Formula	Space group	Case	Functional	Remark	Result
tetragonal Ta4CuGa	I422	substitutional Ni on the Cu site, 1 in 4	DFT-PBEsol	-	density of states within about 0.4 eV of the Fermi level 0.746 states/eV per atom
tetragonal Zr2GaSb3	P-4m2	-	rVV10	-	density of states within about 0.4 eV of the Fermi level 0.419 states/eV per atom
Mg3Ir3ZnGa2	P-62m	Pt substituting for Ir, 1 in 9	rMS-RPBEl	-	density of states within about 0.4 eV of the Fermi level 0.295 states/eV per atom
hexagonal TiPo	P63/mmc	substitutional Hf on the Ti site, 12.5% Hf	DFT-PBEsol	-	density of states within about 0.4 eV of the Fermi level 0.803 states/eV per atom
γ-MoC	P-6m2	Li substituting for Mo, 1 in 18	rMS-RPBEl	-	density of states within about 0.4 eV of the Fermi level 0.296 states/eV per atom
tetragonal SrScSb	I4/mmm	-	optB86b-vdW	-	density of states within about 0.4 eV of the Fermi level 1.138 states/eV per atom
Au4InBi	Cmcm	Pb substituting for In, 12.5% Pb	DFT-HSE06	doubtful	density of states within about 0.4 eV of the Fermi level 0.278 states/eV per atom
tetragonal NbMo11Al4	I-42m	neutral Mo vacancy (site 1 of 3), 32-atom cell	r2SCAN+SOC	-	density of states within about 0.4 eV of the Fermi level 0.540 states/eV per atom
cubic Ni7Sn	Fm-3m	neutral Ni antisite on the Sn site, 32-atom cell	DFT-r2SCAN	-	density of states within about 0.4 eV of the Fermi level 1.035 states/eV per atom; spin polarisation near the Fermi level -66.84 %; net spin moment of the cell 18.28 μB; largest spin moment on one atom 0.948 μB
In4HgTe3	P2/c	-	HISS	-	density of states within about 0.4 eV of the Fermi level 0.281 states/eV per atom
orthorhombic MgZr2N3	Pnma	substitutional Cd on the Mg site, 1 in 8	r2SCAN-L	-	density of states within about 0.4 eV of the Fermi level 0.172 states/eV per atom
triclinic Hf2Mo2C3	P-1	neutral C vacancy (next to 4 Hf and 2 Mo), 35-atom cell	rev-vdW-DF2	-	density of states within about 0.4 eV of the Fermi level 0.411 states/eV per atom
triclinic Hf3Te	P1	substitutional Se on the Te site, 1 in 8	DFT-HSE06	-	density of states within about 0.4 eV of the Fermi level 0.479 states/eV per atom
orthorhombic Y5ScRh3Pd3	Imm2	-	DFT-HSE06	-	density of states within about 0.4 eV of the Fermi level 0.448 states/eV per atom; energy of mixing from Sc2RhPd and Y2RhPd in the Fm-3m structure 14.65 meV/atom
monoclinic tantalum triselenide	P21/m	substitutional Pt on the Ta site (site 2 of 2), 1 in 8	rVV10	-	density of states within about 0.4 eV of the Fermi level 0.313 states/eV per atom
triclinic Ir3Sn4	P-1	-	DFT-PBEsol	-	density of states within about 0.4 eV of the Fermi level 0.537 states/eV per atom